{"formula": "Cd3HgS2Te2", "sg": "P3m1, #156", "xc": "DFT-PBEsol", "bulk modulus [GPa]": 48}
{"formula": "Cl2Mg2S", "sg": "R-3m, #166", "xc": "r2SCANh", "calculated minimum vertical band gap [eV]": 5.736}
{"formula": "AsGa5Sb4", "sg": "Cm, #8", "case": "with the lattice vectors of In5AsSb4", "xc": "DFT-PBEsol", "minimum optical phonon frequency ω_min at the Γ point (imaginary modes negative) [cm^-1]": 52.74}
{"formula": "Al4As4SZn", "sg": "R3m, #160", "xc": "PET-OMat-S (machine-learned potential)", "minimum optical phonon frequency ω_min at the Γ point (imaginary modes negative) [cm^-1]": 51.02}